Computed values

tetragonal Y5Bi4S [I4/m, tetragonal] by r2SCAN+SOC → D(E) averaged from about 0.4 eV below to about 0.4 eV above EF 0.276 states/eV per atom
tetragonal Mg2Zn3S4Se [I-4m2, tetragonal] by GGA-PBEsol → B0 67 GPa
Rb2CuAuCl2Br4 [I4/mmm], Te substituting for Br, 1 in 12 by PET-OMat-S (machine-learned potential) → ΔE_sub 1.71 eV
BaSr2Ga2Si2, (010) slab, thickness t ≈ 12 Å (ordered-cell indices) by HISS → calculated band gap 0.00 eV
(11-20)-oriented rhombohedral LaPtPdIn surface [R3m, rhombohedral], d_slab = 6.9 Å by r²SCAN → surface energy 1.10 J/m2
(010)-oriented monoclinic Cd2Hg2ZnS5 surface [Cm, monoclinic], d_slab = 6.1 Å by SOGGA → calculated band gap 1.43 eV
trigonal Mn2Ga2Ge [P-3m1, trigonal] by MVS → net magnetization 1.00 μB/atom
orthorhombic Sc3CoAg2 [Cmmm, orthorhombic] by HSE → heat of formation -0.20 eV atom⁻¹
trigonal HfZr2PtTe8 [P3m1, trigonal], Bi_Te (site 3 of 8), 1 of 32 replaced by vdW-DF-C09 (remark: doubtful) → D(E) averaged from about 0.4 eV below to about 0.4 eV above EF 0.300 states/eV per atom
Cs2SrSn2Se4 [C2/m], (010) surface, 4.2 Å film by HSE (remark: doubtful: the cells may differ in a second way, such as a distortion that only some of them made, so their differences needn't come from the stated change) → E_vac − E_CBM 2.79 eV
tetragonal Ag5Cu [P4/mmm, tetragonal], V_Cu^{×}, 24-atom supercell by HSEsol → D(E) averaged from about 0.4 eV below to about 0.4 eV above EF 0.237 states/eV per atom
HfGe, (001) slab, thickness: approx. 10 Å by GGA-PBEsol → lattice constant a 3.717 Å, cell parameter along the b axis 9.973 Å, mean nearest-neighbour (NN) spacing 2.630 Å, thickness between the outermost atoms 7.993 Å
tetragonal InGaAl2Sb4 [P-42m, tetragonal], V_Sb^{×}, 32-atom supercell by BEEF-vdW → D(E) averaged from about 0.4 eV below to about 0.4 eV above EF 0.405 states/eV per atom
orthorhombic ordered Ge0.6Si0.4 [Imm2, orthorhombic], Si_i^{×}, 30-atom supercell, Ge-rich conditions by PET-OMat-S (machine-learned potential) → formation energy E_f 3.30 eV
(110)-oriented tetragonal ScPt2In surface [P4/mmm, tetragonal], d_slab = 17.0 Å by HSE → calculated band gap 0.00 eV
LaAg2Al2 [Cmme], Pt substituting for Ag (4-fold site), 1 in 12 by HISS → D(E) averaged from about 0.4 eV below to about 0.4 eV above EF 0.463 states/eV per atom
Mg5Sc3 [Cmmm], Lu substituting for Sc (14-fold site), 1 in 12 by GGA-PBEsol → D(E) averaged from about 0.4 eV below to about 0.4 eV above EF 0.877 states/eV per atom
hexagonal Mg3IrGa3Ge2 [P-62m, hexagonal] by r2SCAN+rVV10 (remark: doubtful: it includes the strain energy of another functional's geometry) → heat of formation -0.33 eV atom⁻¹
rutile lead dioxide, Sn_Pb, 1 of 8 replaced by GGA-PBEsol → calculated E_gap (HOMO-LUMO) 0.000 eV
La2GeS5 [Pbam], neutral Ge vacancy, 32-atom cell by r2SCAN-L → net spin magnetization integrated over the cell 0.006 Bohr magnetons, max. atomic spin moment ms 0.002 Bohr magnetons
orthorhombic ordered Mg0.5Hg0.5Te [Pmn2_1, orthorhombic] by r²SCAN → Debye temperature ΘD from the average sound velocity 158.4 K
ZrTiSn2S8 [P2/m], As substituting for S (next to 2 Sn and 1 Zr), 1 in 16 by r2SCAN+SOC (remark: doubtful: it includes the strain energy of another functional's geometry) → ΔE_sub 2.23 eV
(10-10)-oriented hexagonal Y2PdAs2 surface [P6_3mc, hexagonal], d_slab = 7.4 Å by r²SCAN → calculated band gap 0.00 eV
Pt3TeS4Se, two-dimensional structure by r2SCAN+rVV10 → calculated widest DOS gap near the Fermi level EF 1.704 eV, calculated E_gap (HOMO-LUMO) 1.704 eV